{"formula": "(100)-oriented MnTl2SiSe4 surface", "sg": "I-42m", "case": "t_film = 11.9 Å", "xc": "DFT (r2SCAN)", "remark": "not the ground state", "theoretical band gap [eV]": 0.6}
{"formula": "HPN2", "sg": "P212121", "case": "(100) surface, 7.0 Å film", "xc": "HISS", "theoretical band gap [eV]": 3.5}
{"formula": "(001)-oriented BiYO4 surface", "sg": "P2/c", "case": "t_film = 10.9 Å", "xc": "HISS", "theoretical band gap [eV]": 3.3}
{"formula": "TlFe2S2", "sg": "I4/mmm", "xc": "DFT (r2SCAN)", "theoretical band gap [eV]": 0.0}
{"formula": "MnFe2Ni3", "sg": "P4/nmm", "case": "(100) surface, 3.5 Å film", "xc": "hybrid DFT (HSE06)", "theoretical band gap [eV]": 0.0}
{"formula": "Bi2Pd", "sg": "Fm-3m", "case": "(110) surface, 11.9 Å film", "xc": "r2SCAN+SOC", "theoretical band gap [eV]": 0.0, "experiment": "bulk Bi2Pd (phase not stated): band gap = 0 eV (a metal, no gap)"}
{"formula": "V2Sn3Se10", "sg": "C2/m", "xc": "HSE12s", "theoretical band gap [eV]": 0.0}
{"formula": "BeMgPo2", "sg": "P-4m2", "xc": "hybrid DFT (HSE06)", "theoretical band gap [eV]": 1.7}
{"formula": "(100)-oriented Cu2AgNi surface", "sg": "I4/mmm", "case": "t_film = 3.7 Å", "xc": "hybrid DFT (HSE06)", "theoretical band gap [eV]": 0.0}
{"formula": "(11-20)-oriented Ti2HfC2 surface", "sg": "R-3m", "case": "t_film = 9.4 Å", "xc": "hybrid DFT (HSE06)", "theoretical band gap [eV]": 0.0}
{"formula": "(100)-oriented AlAg3La surface", "sg": "I4mm", "case": "t_film = 4.3 Å", "xc": "HSEsol", "theoretical band gap [eV]": 0.0}
{"formula": "(001)-oriented Mo2V surface", "sg": "I4/mmm", "case": "t_film = 18.4 Å", "xc": "hybrid DFT (HSE06)", "theoretical band gap [eV]": 0.0}
{"formula": "VSiTe", "sg": "P4/nmm", "xc": "r2SCAN+D3(BJ)", "theoretical band gap [eV]": 0.0}
{"formula": "Al2S3", "sg": "R-3c", "xc": "B3LYP", "theoretical band gap [eV]": 3.8, "experiment": "Al2S3 (α, P61): band gap = 4.1 eV (300 K)"}
{"formula": "NiCl2", "sg": "P6_3mc", "case": "2D sheet, 3L", "xc": "TASK", "theoretical band gap [eV]": 2.3, "experiment": "bulk NiCl2 (R-3m): band gap = 4.7 eV"}
{"formula": "(110)-oriented CuRh5 surface", "sg": "P4/mmm", "case": "t_film = 3.8 Å", "xc": "DFT (LDA)", "theoretical band gap [eV]": 0.0}